{"formula": "Nb14S5", "sg": "Pnma", "xc": "r2SCAN", "unscreened free-carrier plasma energy ħω_p [eV]": 1.29, "lowest plasmon frequency [eV]": 22.22, "−ε_1/ε_2 at 633 nm": 0.06, "absorptance averaged over the solar spectrum in the opaque limit [%]": 38, "luminous transmittance of a 10 nm thick film [%]": 17, "width of the hyperbolic frequency range [eV]": 0.00}
{"formula": "Ti7Bi2", "sg": "No. 189", "xc": "r2SCAN", "unscreened free-carrier plasma energy ħω_p [eV]": 1.55, "smallest principal Drude plasma energy ħω_p [eV]": 1.42, "lowest plasmon frequency [eV]": 16.98, "absorptance averaged over the solar spectrum in the opaque limit [%]": 44, "luminous transmittance of a 10 nm thick film [%]": 21, "width of the hyperbolic frequency range [eV]": 0.00}
{"formula": "Ti2TaB", "sg": "No. 63", "xc": "r2SCAN", "unscreened free-carrier plasma energy ħω_p [eV]": 3.17, "smallest principal Drude plasma energy ħω_p [eV]": 2.16, "lowest plasmon frequency [eV]": 20.12, "absorptance averaged over the solar spectrum in the opaque limit [%]": 43, "luminous transmittance of a 10 nm thick film [%]": 20, "width of the hyperbolic frequency range [eV]": 0.00}
{"formula": "LaMn3Ge2", "sg": "No. 194", "xc": "r2SCAN", "unscreened free-carrier plasma energy ħω_p [eV]": 2.93, "smallest principal Drude plasma energy ħω_p [eV]": 2.74, "lowest plasmon frequency [eV]": 14.50, "absorptance averaged over the solar spectrum in the opaque limit [%]": 53, "luminous transmittance of a 10 nm thick film [%]": 31, "width of the hyperbolic frequency range [eV]": 0.00}
{"formula": "AgCu2Se2", "sg": "No. 164", "xc": "r2SCAN+rVV10", "unscreened free-carrier plasma energy ħω_p [eV]": 3.34, "smallest principal Drude plasma energy ħω_p [eV]": 1.02, "lowest plasmon frequency [eV]": 1.87, "energy width of the transparent range above the plasmon [eV]": 0.40, "absorptance averaged over the solar spectrum in the opaque limit [%]": 57, "luminous transmittance of a 10 nm thick film [%]": 74}
{"formula": "YPd5Ag2", "sg": "No. 139", "xc": "r2SCAN", "unscreened free-carrier plasma energy ħω_p [eV]": 4.02, "lowest plasmon frequency [eV]": 8.06, "−ε_1/ε_2 at 633 nm": 0.10, "absorptance averaged over the solar spectrum in the opaque limit [%]": 42, "luminous transmittance of a 10 nm thick film [%]": 23, "width of the hyperbolic frequency range [eV]": 0.00}
{"formula": "VWMo2", "sg": "P4/mmm", "xc": "r2SCAN", "unscreened free-carrier plasma energy ħω_p [eV]": 7.20, "lowest plasmon frequency [eV]": 10.91, "−ε_1/ε_2 at 633 nm": 0.09, "absorptance averaged over the solar spectrum in the opaque limit [%]": 35, "luminous transmittance of a 10 nm thick film [%]": 17, "width of the hyperbolic frequency range [eV]": 0.00}
{"formula": "Ge2AsTe3", "sg": "No. 71", "xc": "r2SCAN+rVV10", "unscreened free-carrier plasma energy ħω_p [eV]": 6.30, "smallest principal Drude plasma energy ħω_p [eV]": 5.91, "lowest plasmon frequency [eV]": 5.90, "−ε_1/ε_2 at 633 nm": 1.4, "absorptance averaged over the solar spectrum in the opaque limit [%]": 17, "luminous transmittance of a 10 nm thick film [%]": 12}
{"formula": "Zr9Mo4P", "sg": "P63/mmc", "xc": "r2SCAN", "unscreened free-carrier plasma energy ħω_p [eV]": 1.84, "smallest principal Drude plasma energy ħω_p [eV]": 1.50, "lowest plasmon frequency [eV]": 18.14, "absorptance averaged over the solar spectrum in the opaque limit [%]": 39, "luminous transmittance of a 10 nm thick film [%]": 16, "width of the hyperbolic frequency range [eV]": 0.00}
{"formula": "Ti4Ru3Al", "sg": "No. 47", "xc": "r2SCAN", "unscreened free-carrier plasma energy ħω_p [eV]": 2.93, "smallest principal Drude plasma energy ħω_p [eV]": 2.33, "lowest plasmon frequency [eV]": 14.34, "absorptance averaged over the solar spectrum in the opaque limit [%]": 42, "luminous transmittance of a 10 nm thick film [%]": 14, "width of the hyperbolic frequency range [eV]": 0.00}
{"formula": "CaGaSi", "sg": "No. 194", "xc": "r2SCAN", "unscreened free-carrier plasma energy ħω_p [eV]": 3.56, "smallest principal Drude plasma energy ħω_p [eV]": 3.36, "lowest plasmon frequency [eV]": 13.98, "absorptance averaged over the solar spectrum in the opaque limit [%]": 55, "luminous transmittance of a 10 nm thick film [%]": 31, "width of the hyperbolic frequency range [eV]": 0.00}
{"formula": "RhPt2Ag", "sg": "No. 166", "xc": "r2SCAN", "unscreened free-carrier plasma energy ħω_p [eV]": 6.50, "smallest principal Drude plasma energy ħω_p [eV]": 4.70, "−ε_1/ε_2 at 633 nm": 0.81, "absorptance averaged over the solar spectrum in the opaque limit [%]": 23, "luminous transmittance of a 10 nm thick film [%]": 20, "width of the hyperbolic frequency range [eV]": 0.00}
{"formula": "SrAt3", "sg": "No. 11", "xc": "r2SCAN+rVV10", "unscreened free-carrier plasma energy ħω_p [eV]": 3.76, "smallest principal Drude plasma energy ħω_p [eV]": 0.09, "lowest plasmon frequency [eV]": 3.03, "interband transition threshold [eV]": 4.39, "energy width of the transparent range above the plasmon [eV]": 1.36, "absorptance averaged over the solar spectrum in the opaque limit [%]": 62}
{"formula": "WCr4Ir", "sg": "F-43m", "xc": "r2SCAN", "unscreened free-carrier plasma energy ħω_p [eV]": 3.69, "smallest principal Drude plasma energy ħω_p [eV]": 3.59, "lowest plasmon frequency [eV]": 12.82, "−ε_1/ε_2 at 633 nm": 0.14, "absorptance averaged over the solar spectrum in the opaque limit [%]": 33, "luminous transmittance of a 10 nm thick film [%]": 10}
{"formula": "Ta2V3C4", "sg": "No. 12", "xc": "r2SCAN", "unscreened free-carrier plasma energy ħω_p [eV]": 3.90, "smallest principal Drude plasma energy ħω_p [eV]": 3.51, "absorptance averaged over the solar spectrum in the opaque limit [%]": 43, "luminous transmittance of a 10 nm thick film [%]": 25, "absorptive part ε_2 of the interband dielectric function averaged from 800 to 2500 nm": 42}
{"formula": "BaCdSb2", "sg": "No. 139", "xc": "r2SCAN+rVV10", "unscreened free-carrier plasma energy ħω_p [eV]": 3.28, "smallest principal Drude plasma energy ħω_p [eV]": 0.33, "lowest plasmon frequency [eV]": 11.62, "absorptance averaged over the solar spectrum in the opaque limit [%]": 55, "luminous transmittance of a 10 nm thick film [%]": 47, "width of the hyperbolic frequency range [eV]": 1.11}